At the GGA-PBE level, ReO3-type WO₃ (under uniaxial strain of -2% in the [110] direction) shows an E_strained − E_unstrained of 4.092 meV/atom and a tension-positive uniaxial stress of -4.708 GPa.

At the PET-OMat-S (machine-learned potential) level, 24R-SiC (space group R3m) (+1% biaxial strain in the (0001) plane) shows an E_strained − E_unstrained of 3.620 meV/atom and an avg. in-plane stress (+ = tension) of 5.421 GPa.

At the PET-OMat-S (machine-learned potential) level, La1 Ru6 Si4 Y1 (space group #47) (-3% (010) biaxial strain) shows an E_strained − E_unstrained of 27.41 meV/atom and an avg. in-plane stress (+ = tension) of -9.341 GPa.

At the MACE-MPA-0+D3(BJ) (machine-learned potential) level, an ultrathin sheet of ordered W₀.₅Mo₀.₅S₂ (in-plane ε_xx = ε_yy = -0.5%) shows an E_strained − E_unstrained of 0.922 meV/atom and a mean in-plane 2D stress (positive = tensile) of -1.023 N/m.

According to MACE-MPA-0 (machine-learned potential), ThCr2Si2-type BaNi₂As₂ (+2.25% (001) biaxial strain) has an E_strained − E_unstrained of 4.975 meV/atom and an avg. in-plane stress (+ = tension) of 1.769 GPa.

According to PET-OMat-S (machine-learned potential), Al1 O3 Sc1 (space group #161) (+1.6% (0001) biaxial strain) has an E_strained − E_unstrained of 7.232 meV/atom and an avg. in-plane stress (+ = tension) of 6.983 GPa.

According to MACE-MPA-0 (machine-learned potential), Cu1 Ni2 (space group #139) (+2% equibiaxial strain in (001), other strain components zero) has an E_strained − E_unstrained of 9.471 meV/atom and an avg. in-plane stress (+ = tension) of 6.412 GPa.

According to GGA-PBE, Hf1 O5 W1 (space group #6) (+2% equibiaxial strain in (001), other strain components zero) has an E_strained − E_unstrained of 11.87 meV/atom and an avg. in-plane stress (+ = tension) of 6.562 GPa.

At the GGA-PBEsol level, InGa2N3 (space group P3m1) (+4.5% shear strain between [11-20] and [0001]) shows an E_strained − E_unstrained of 5.117 meV/atom and a shear stress σ_s of 2.865 GPa.

According to optB88-vdW, half-Heusler TiCoSb (under uniaxial strain of -2.4% in the [110] direction) has an E_strained − E_unstrained of 5.728 meV/atom and a tension-positive uniaxial stress of -4.375 GPa.

According to MACE-MPA-0 (machine-learned potential), Nb1 Si4 Ti1 (space group #38) (-4.5% equibiaxial strain in (001), other strain components zero) has an E_strained − E_unstrained of 88.96 meV/atom and an avg. in-plane stress (+ = tension) of -24.49 GPa.

According to rigid-ion Morse (force field), O3 Ti1 Zn1 (space group #33) (+3% equibiaxial strain in (001), other strain components zero) (remark: doubtful) has an E_strained − E_unstrained of 16.34 meV/atom and an avg. in-plane stress (+ = tension) of 7.419 GPa.

According to r2SCAN meta-GGA, Ba1 O9 Sr2 Ti3 (space group #123) (+0.8% (001) biaxial strain) has an E_strained − E_unstrained of 1.593 meV/atom and an avg. in-plane stress (+ = tension) of 2.887 GPa.

According to r2SCAN meta-GGA, a sheet of SnSb2Se2Te2 (+1.6% uniaxial strain along a shortest lattice vector) has an E_strained − E_unstrained of 1.329 meV/atom and a σ_2D (uniaxial, tensile positive) of 1.246 N/m.

At the GGA-PBE level, Ba1 O8 P2 Sn1 (space group #12) (under uniaxial strain of +2.4% in the [001] direction) shows an E_strained − E_unstrained of 2.744 meV/atom and a tension-positive uniaxial stress of 2.393 GPa.

At the GFN1-xTB (tight binding) level, Sn5Si7 (space group Cm) (+1% biaxial strain in the (001) plane) shows an E_strained − E_unstrained of 1.739 meV/atom and an avg. in-plane stress (+ = tension) of 1.118 GPa.

At the GGA-PBEsol level, Sr3GaNbO7 (space group I4mm) (+2% biaxial strain in the (001) plane, other dimensions held) shows an E_strained − E_unstrained of 10.54 meV/atom and an avg. in-plane stress (+ = tension) of 6.298 GPa.

At the GGA-PBEsol level, ZrTiS4 (space group I-4m2) (-1% biaxial strain in the (110) plane) shows an E_strained − E_unstrained of 1.149 meV/atom and an avg. in-plane stress (+ = tension) of -0.760 GPa.

At the PET-MAD-S 1.6+D3(BJ) (machine-learned potential) level, Bi8 Te9 (space group #166) (under uniaxial strain of +2.25% in the [112̄0] direction) shows an E_strained − E_unstrained of 1.781 meV/atom and a tension-positive uniaxial stress of 0.702 GPa.

At the MACE-MPA-0 (machine-learned potential) level, sphalerite ZnSe (under uniaxial strain of -1% in the [111] direction) shows an E_strained − E_unstrained of 0.689 meV/atom and a tension-positive uniaxial stress of -0.923 GPa.

At the GGA-PBEsol level, ordered Ge₀.₇Si₀.₃ (space group #160) (-1.5% (0001) biaxial strain) shows an E_strained − E_unstrained of 6.194 meV/atom and an avg. in-plane stress (+ = tension) of -2.994 GPa.

According to MACE-MPA-0 (machine-learned potential), Al3 N1 P1 Sb1 (space group #156) (under uniaxial strain of +3% in the [112̄0] direction, other dimensions fixed) has an E_strained − E_unstrained of 5.315 meV/atom and a tension-positive uniaxial stress of 2.920 GPa.

According to GGA-PBE, ordered Ge₁.₅Si₁.₅N₄ (space group #146) (-3.6% (0001) biaxial strain) (remark: doubtful) has an E_strained − E_unstrained of 45.99 meV/atom.

At the PET-MAD-S 1.6 (machine-learned potential) level, Hf3Ni2Si3 (space group Cmcm) (+2.4% biaxial strain in the (100) plane) shows an E_strained − E_unstrained of 12.05 meV/atom and an avg. in-plane stress (+ = tension) of 5.193 GPa.